Simulation summary

Mg4Cu15Ag5CdZn15 (space group R-3m), (11-20) surface / r2SCAN / surface energy 1.09 J/m²
NaC6 (space group R-3m, #166), (0001) slab / r2SCAN / surface energy 0.15 J/m²
BeLi2SiO4 (space group I-4, #82), (100) slab / r2SCAN / surface energy 1.53 J/m²
MnTe (space group Pm-3m, #221), (001) slab / r2SCAN (remark: perhaps lowered by a distortion) / surface energy 0.36 J/m²
SmHfZr4GeNbO16 (space group P2, #3), (21-1) slab / r2SCAN / surface energy 0.81 J/m²
Ti2KSbO6 (space group P-3, #147), (0001) slab / r2SCAN / surface energy 0.03 J/m²
TlK2P7 (space group Cc, #9), (31-1) slab / r²SCAN+rVV10 (remark: may be polar) / surface energy 0.36 J/m²
SiTe2O8 (space group P-1, #2), (-111) slab / r2SCAN / surface energy 1.14 J/m²
vaterite-type TmBO3 (space group C2/c, #15), (31-1) slab / r2SCAN / surface energy 1.00 J/m²
ZnCu2BSe3Br (space group Pmn2_1, #31), (010) slab / r2SCAN / surface energy 0.23 J/m²
PtMgLa (space group P-62m, #189), (11-21) slab / r2SCAN / surface energy 0.97 J/m²
LaSiAsP2 (space group Pna21), (110) surface / r2SCAN / surface energy 0.63 J/m²